Simulation summary

crystal; symmetry; method; remark; result
Ag2Au6Sb; C2/m; r2SCAN; -; "reflectance at 450 nm 60 %; reflectance at 550 nm 67 %; reflectance at 633 nm 73 %; reflectance at 650 nm 74 %"
Bi2Rb2S6U; C2/m; r2SCAN+rVV10; -; "electron effective mass me* along the a direction 13 m0; conduction-band effective mass along b 18 m0"
Br4OPaTl; C2/m; r2SCAN+rVV10; -; "avg. Bader vol. (Tl) 30.7 Å3; avg. Bader vol. (Pa) 17.9 Å3; avg. Bader vol. (O) 16.3 Å3; avg. Bader vol. (Br) 36.7 Å3"
strontium hexafluorogermanate; Fm-3m; r2SCAN; -; "shortest Ge–F bond length 1.80 Å; shortest Sr–F bond length 2.41 Å"
Ti6MoRu; I4/mmm; r2SCAN; -; ρλ figure of merit along the worst transport axis 22.3 ×10⁻¹⁶ Ω m²
Ge3Lu3Ni2; Cmcm; r2SCAN; -; calculated E_gap 0.0 eV
CaF8Y2; C2/m; r2SCAN; -; "Vzz(Ca) 2.99 ×10²¹ V/m²; electric field gradient asymmetry η at the calcium nucleus 0.43; Ca NQCC (absolute value) 2.95 MHz; max. NQR freq. (Ca) 0.620 MHz; Vzz(Y) 6.73 ×10²¹ V/m²; electric field gradient asymmetry η at the yttrium nucleus 0.08"
LaAuGa5; P4/mmm; r2SCAN; -; "lightness (L*) 87; color coordinate a* -1; yellowness (b*) 4; C* value in CIELAB color space 4"
Br2I4Rb2Re; C2/m; r2SCAN+rVV10; -; mean atomic volume 37 Å³ per atom
B4O12Sc3Y; P-1; r2SCAN; -; "C44 87.7 GPa; C55 117 GPa; C66 55.5 GPa; C14 -8.2 GPa; C15 -2.8 GPa; C16 6.2 GPa"
Al2Pd9Pt; P4/mmm; r2SCAN; -; "Bader partial charge averaged over Pd sites -0.37 e; Bader partial charge averaged over Pt sites -0.25 e; Bader partial charge averaged over Al sites 1.80 e"
Na6NiO4; Cc; HSE06; -; calculated E_gap 2.3 eV
ordered Mg0.5Zn1.5Pd; C2/c; r2SCAN; -; "absorptive part of the interband relative permittivity at 3 eV 10; absorptive part of the interband relative permittivity at 5 eV 5.4"
C12H8Cl6O2; P-1; r2SCAN+rVV10; -; "valence-band hole effective mass at an angle of 2° to c 5.7 m0; hole effective mass mh* at 4° from the b* axis 48 m0"
ZnTiSb2O6; P1; r2SCAN; -; "rigidity modulus 28.5 GPa; modulus of elasticity in tension 73.8 GPa; Poisson's ratio 0.29; density 5.54 g cm⁻³; bulk modulus (K) 50.6 GPa; universal anisotropy 3.7"
CrO6OsPa; P-31c; HSE06; -; "largest magnitude of the magnetisation integrated over one Cr-centred atomic sphere 2.41 μB; largest magnitude of the magnetisation integrated over one Os-centred atomic sphere 1.02 μB"
Fe3Ir2Rh; Cmmm; r2SCAN; metallic, and in good metals electrons carry most of the heat; "bulk-to-shear modulus ratio 2.61; longitudinal sound velocity 5.20 km s⁻¹; vt 2.62 km s⁻¹; average sound velocity 2.93 km s⁻¹; TD 369 K; minimum lattice contribution to the thermal conductivity 1.0 W/(m·K)"
ordered Hg0.5Zn0.5O; R-3m; HSE06; -; "calculated minimum vertical gap between the valence and conduction bands 2.32 eV; calculated band gap with SOC 2.29 eV; calculated smallest same-k valence-to-conduction gap with SOC 2.36 eV"
BaCaRu2Si2; P4mm; r2SCAN; -; bulk modulus K 37 GPa
ScZr2In; I4/mmm; r2SCAN; -; "avg. Bader vol. (Sc) 13.7 Å3; avg. Bader vol. (Zr) 22.5 Å3; avg. Bader vol. (In) 31.3 Å3"
AsBiGa2; I-42d; HSE06; -; calculated E_gap 0.0 eV
VZn5; Cmmm; r2SCAN; -; ρλ figure of merit along the worst transport axis 28.6 ×10⁻¹⁶ Ω m²
ScMg2Ni; I4/mmm; r2SCAN; -; "C11 102 GPa; C12 45.9 GPa; C13 53.5 GPa; C33 54.0 GPa; C44 48.4 GPa; C66 42.4 GPa"
Sc3Ga2Al; Cmmm; r2SCAN; -; "lightness (L*) 81; color coordinate a* 0.00; yellowness (b*) 3; C* value in CIELAB color space 3"